Computed values

DFT-LDA predicts that AuCuSn2 in P-3m1 has a heat of formation of -0.1 eV per atom.